Computed values

- rhombohedral TaHf2C2 [R-3m, rhombohedral], on the lattice of TaV2C2: DFT (PBEsol) density of states within about 0.2 eV of the Fermi level 0.400 states/eV per atom
- rhombohedral digadolinium carbide (Gd2C) [R-3m, rhombohedral], -3% uniaxial strain along [0001]: HSE06 hybrid DFT density of states within about 0.2 eV of the Fermi level 0.314 states/eV per atom, spin polarisation near the Fermi level 3.91 %, largest spin moment on one atom 7.185 μB, energy relative to the unstrained cell 4.160 meV/atom, uniaxial stress, positive in tension -2.144 GPa